Simulation summary

Compound; Space group; Case; Theory; Remark; Electron work function [eV]
Ti3Ru; Immm; (010) surface, 6.7 Å film; HSE06; -; 4.57
Ir3Co; No. 187; (11-20) slab, t_film = 5.4 Å; optB88-vdW; -; 4.63
CaZn2Al2; -; (100) film, about 8 Å thick, with Ge for the outermost Al; LDA; -; 4.04
TaPt2; I4/mmm; (110) surface, 7.2 Å film; r²SCAN; -; 4.87
Mg2InN; No. 194; (11-20) slab, t_film = 6.4 Å; HSE06; doubtful: the cells may differ in a second way, such as a distortion that only some of them made, so their differences needn't come from the stated change; 3.62
Hf4RhCu; P4/mmm; (110) surface, 9.0 Å film; WC; -; 3.57
Ag6Al; No. 12; (001) slab, t_film = 18.8 Å; PBEsol; -; 4.21
YNi4Sb2; No. 136; (100) slab, t_film = 7.4 Å; optB86b-vdW; -; 4.61
Ti5Rh4Pt; No. 123; (101) slab, t_film = 11.4 Å; HSE06; -; 3.88
Ti2TaMo3; -; (110) film, about 9 Å thick, with W for the outermost Ti; HISS; -; 4.86
La4Ag3Sn; I4/mmm; (100) surface, 10.8 Å film; HSE06; -; 2.96
Ti2GaGe3; -; thin (010)-oriented layer, ~11 Å thick, indexed on the ordered crystal's axes, outermost Ti replaced by Hf; v2-sregTM; -; 4.59
ScSe; No. 194; (11-20) slab, t_film = 7.5 Å; r²SCAN; -; 3.18
Au5Ag2In3; No. 15; (001) slab, t_film = 7.7 Å; HISS; -; 4.50
SrNiGe2; No. 166; (11-20) slab, t_film = 8.0 Å; PBEsol; -; 3.60
PtAl; -; (110) film, about 9 Å thick, with In for the outermost Al; PBEsol; -; 4.06
FeCo3Pd2; P-3m1; (10-10) surface, 9.1 Å film; HSE06; -; 4.49
CaBi; -; thin (10-10)-oriented layer, ~13 Å thick; SG4; doubtful; 2.69
MoGeSi; No. 129; (100) slab, t_film = 6.8 Å; r²SCAN; -; 4.74
YScAs; No. 129; (001) slab, t_film = 15.5 Å; r²SCAN+SOC; -; 2.49
CaY2Cu; No. 123; (110) slab, t_film = 9.9 Å; PBEsol; -; 2.95
Mg2Y3In; P4/mmm; (110) surface, 10.6 Å film; r²SCAN; -; 3.76
ZrPdAg; No. 194; (11-20) slab, t_film = 4.7 Å; r²SCAN+D3(BJ)+SOC; -; 4.22
Zr5Ga3; -; thin (101)-oriented layer, ~7 Å thick; LDA; -; 4.01